Compound & System & Theory & Remark & Infrared intensity per cell, sum of the two in-plane polarizations [km/mol] \\
\hline
AlN(0001) with 0.75 ML NH$_{2}$ and 0.25 ML NH$_{3}$ on the top-layer Al atoms & band of the wag of NH2 bonded to Al (mixed with the rock of NH2 bonded to Al; the 2nd highest in wavenumber of 4 such; 2 modes per cell), in-plane cell area of 1.0 nm² & PBEsol & not checked against measurements; the slab has an unscreened polarization field; rough, from few k-points & 420 \\